Computed values

Ba$_{2}$O$_{8}$SrV$_{2}$ [R$\bar{3}$m], neutral O self-interstitial ($\mathrm{O_{i}}$), 26-atom simulation cell; rSCAN; net spin magnetization integrated over the cell: 2 μB; maximum spin magnetic moment on a single atom: 1.129 μB
Ag$_{2}$BiK$_{3}$NaSb [Pm]; HSEsol; calculated band gap E$_{g}$: 1.31 eV
Au$_{2}$CuTe$_{4}$ [C2/m]; DFT-r2SCAN (remark: doubtful: it includes the strain energy of another functional's geometry); heat of formation: 0.02 eV atom⁻¹
InTa$_{3}$ [Pm$\bar{3}$n], neutral Ta antisite on the In site ($\mathrm{Ta_{In}}$), 32-atom simulation cell; DFT-r2SCAN; density of states within about 0.4 eV of the Fermi energy: 1.036 states/eV per atom
MnNiSe$_{2}$ [P$\bar{3}$m1]; r²SCAN+rVV10; density of states within about 0.4 eV of the Fermi energy: 0.605 states/eV per atom; spin polarisation in the vicinity of the Fermi level: -25.18 %; maximum spin magnetic moment on a single atom: 4.544 μB
PoI4 [P-1], S substituting for I (2-fold site), 1 in 24; r²SCAN+D3(BJ); substitutional energy: 1.62 eV
Ruddlesden-Popper O$_{4}$Sr$_{2}$Ti, (001)-oriented surface, slab thickness = 12.5 Å; rigid-ion Morse (force field); γ$_{surf}$: 0.68 J/m2
GaAl2As3 [Cmc21]; DFT-PBEsol; heat of formation: -0.38 eV atom⁻¹
Ge$_{2}$HfO$_{6}$Ti [R3m], (11$\bar{2}$0)-oriented surface, slab thickness = 5.6 Å; DFT-HSE06; calculated smallest direct gap: 3.929 eV
Cr$_{2}$CuTe$_{8}$Ti$_{2}$ [Imm2]; DFT-HSE06; density of states within about 0.4 eV of the Fermi energy: 0.223 states/eV per atom; spin polarisation in the vicinity of the Fermi level: 10.82 %; maximum spin magnetic moment on a single atom: 3.364 μB; mixing enthalpy with respect to F$\bar{4}$3m Ti$_{4}$CuTe$_{8}$ and F$\bar{4}$3m Cr$_{4}$CuTe$_{8}$: -28.16 meV atom⁻¹
AuBaScSe$_{3}$ [P2$_{1}$/m], (010)-oriented surface, slab thickness = 10.2 Å; TASK; ionization potential: 5.03 eV
Cu$_{2}$Ti [Cmcm], (010)-oriented surface, slab thickness = 6.8 Å; SCAN+rVV10; density of states within about 0.4 eV of the Fermi energy: 0.651 states/eV per atom
Ag$_{2}$GeHgOSTe$_{2}$ [P1]; DFT-r2SCAN (remark: doubtful: it relaxed to a cell whose proportions differ from the given one's by over 8%); bulk modulus K: 38 GPa
BaGeIrSn [P4/nmm], (100)-oriented surface, slab thickness = 4.2 Å; r²SCAN+D3(BJ) (remark: doubtful); density of states within about 0.2 eV of the Fermi energy: 0.437 states/eV per atom
SrZn$_{2}$ [P6$_{3}$/mmc]; DFT-HSE06; density of states within about 0.4 eV of the Fermi energy: 0.424 states/eV per atom
ScRh6Ga5 [C2/m], Ge substituting for Ga (site 3 of 3), 1 in 15; DFT-HSE06; substitutional energy: 1.03 eV